DFT results

Crystal  System  Functional  d_min(Ge-Mo) at the Ge solute [angstrom]  net atomic charge of the Ge solute (Bader) [e]  Atomic volume of the Ge solute (Voronoi) [Å^3]
Ge at the symmetric Σ17 [001] tilt grain boundary with (530) boundary plane in bcc Mo  most favorable segregation site, 1 solute per 0.87 nm²  DFT (r2SCAN)  2.48  -0.67  16.0